Calculations on rhombohedral Ba2NiZn intermetallic in R3m with r2SCAN+rVV10, with independent particles yield a film's extinction coefficient k at 193 nm of 1.06, a film's refractive index n at 193 nm of 0.96 and a thickness for an optical density of 3 at 193 nm of 106 nm.
Calculations on BaDy2NiO5 in Immm with r2SCAN+U with the gap of HSE06, with independent particles yield a film's extinction coefficient k at 193 nm of 0.41 and a film's refractive index n at 193 nm of 2.43.
Calculations on tetragonal indium bismuth antimonide In2BiSb in I-42d with r2SCAN+rVV10, with independent particles yield a film's extinction coefficient k at 193 nm of 1.97, a film's refractive index n at 193 nm of 0.74 and a thickness for an optical density of 3 at 193 nm of 59 nm.
Calculations on monoclinic NaFe3Al9 intermetallic in C2/m with r2SCAN, with independent particles yield a film's extinction coefficient k at 193 nm of 2.46 and a film's refractive index n at 193 nm of 0.84.
Calculations on TmPtAs in P63/mmc with r2SCAN, with independent particles yield a film's extinction coefficient k at 193 nm of 1.81, a film's refractive index n at 193 nm of 2.09 and a thickness for an optical density of 3 at 193 nm of 58 nm.
Calculations on BaPd2Al5 in P4mm with r2SCAN, with independent particles yield a film's extinction coefficient k at 193 nm of 1.64, a film's refractive index n at 193 nm of 0.97 and a thickness for an optical density of 3 at 193 nm of 69 nm.
With r2SCAN, with independent particles, we obtain for NiAs-type beryllium telluride a film's extinction coefficient k at 193 nm of 2.86, a film's refractive index n at 193 nm of 1.22 and a thickness for an optical density of 3 at 193 nm of 38 nm.
With r2SCAN with the gap of HSE06, with independent particles, we obtain for monoclinic CdAl4As4S in Cm a film's extinction coefficient k at 193 nm of 2.64 and a film's refractive index n at 193 nm of 1.88.